DFT results

Compound  Symmetry  System  Method  Remark  E_int of the pair (< 0 for attraction) [eV]
Cd7BiSe8  Cm  close pair  PBEsol  doubtful: the cell, or its vacuum, may be too small for this result  -0.516
Pb4O7Br  P1  middle pair  r2SCAN+D3(BJ)  doubtful: it includes the strain energy of another functional's geometry  -0.039
Mg7InCu2Ga2  P1  middle pair  r2SCAN  doubtful  -0.002
Nb2PtRh5  P4/mmm  far pair  HSE06  doubtful: it includes the strain energy of another functional's geometry  0.171
Si15Cl  Cm  far pair  WC  doubtful: it includes the strain energy of another functional's geometry  -1.838
Co3Ni2ZnSi9  C2/m  close pair  HSE06  doubtful: it includes the strain energy of another functional's geometry  0.048
Ni8CrIn7  I4/mmm  close pair  PET-OMat-S (machine-learned potential)  -  0.034
Na3Sr3La3O2F16  P1  middle pair  HISS  doubtful: it includes the strain energy of another functional's geometry  0.004
ordered Ba2.5Sr0.5Zn3Ga  P1  middle pair  HISS  doubtful: it includes the strain energy of another functional's geometry  0.070
Cu2As2ClF9  P1  close pair  LDA  not the ground state; doubtful: it includes the strain energy of another functional's geometry  0.066
Cd6Hg12Zn3Te19I2  P1  far pair  PBEsol  doubtful: the reference from which the result counts may be unsound  0.025
K3Cd3OCl8  P1  middle pair  r2SCAN  doubtful: it includes the strain energy of another functional's geometry  0.093
W2Mo2Si6GeC9  Pm  close pair  HSE06  doubtful: it includes the strain energy of another functional's geometry  -1.169
Sr4Pt2Cu6PbAs7  C2  close pair  HSE06  doubtful: it includes the strain energy of another functional's geometry  -0.019
IrPt11Ag4  P4/mmm  middle pair  r2SCAN+SOC  doubtful: it includes the strain energy of another functional's geometry  0.045
Bi6O3GeS5  Cmme  middle pair  r2SCAN+rVV10  doubtful: the cells may differ in a second way, such as a distortion that only some of them made, so their differences needn't come from the stated change  0.071
Mg6Cd15Sb2Te19  Cm  close pair  r2SCAN  -  -0.505